DFT results

orthorhombic BaBi2Ta2O9 (barium bismuth tantalate) (Cmc21) | DFT-HSE06 | calculated min. direct gap: 3.80 eV
Nb4CoSi (P4/mcc), (112) surface, no spin | DFT-r2SCAN | surface energy per unit area: 2.60 J/m²
alpha-calcium | r2SCAN+rVV10 | incompressibility: 18 GPa; vs experimental value: bulk modulus = 17.2 GPa
cubic AlVCo2(110) surface (Fm-3m) | PET-MAD, on structures that it relaxed and DFT didn't (remark: on (110), next to Co and V) | dissociative adsorption energy of NH3 with fragments on neighboring sites, relaxed and evaluated with a machine-learned potential: -0.91 eV
orthorhombic In2MgGeN4 (Pmn21), neutral Ge vacancy | DFT-r2SCAN | M_tot(with vacancy) − M_tot(pristine): 0.00 Bohr magnetons
SrAl2O4 (C2), (001) surface | band alignment (HSE06, as a correction to r2SCAN) (remark: from the mean of two faces 1.6 eV apart) | E_CBM − E_CBM(GaN) at the HSE06 level: 1.52 eV | HSE06 valence band offset (hole barrier) from GaN: 1.18 eV | lower of the electron and hole barriers from GaN (HSE06, most stable facet): 1.18 eV
tetragonal Nb7BaO9(001) surface (P4/mmm) | RPBE (remark: on the BaO side of (001), with the saddle 0.54 eV below the gas) | DFT-RPBE H2O dissociation barrier starting from the gas-phase molecule: 0.00 eV
tetragonal SrGe3 (I4/mmm) | DFT-r2SCAN | shear modulus μ: 36 GPa | Young modulus: 87 GPa
tetragonal Sn7TiBa24O40 (I-4m2) | DFT-HSE06 | calculated Eg: 3.09 eV
trigonal Fe8MnTa3(10-12) surface (P3m1) | DFT-r2SCAN | surface energy per unit area: 2.89 J/m²
orthorhombic InAu5Pr3 (Pmn21) | DFT-r2SCAN | formation energy per atom: -0.82 eV atom⁻¹
LaZn3Si (I4mm), (103) surface | DFT-PBEsol | surface energy per unit area: 1.27 J/m²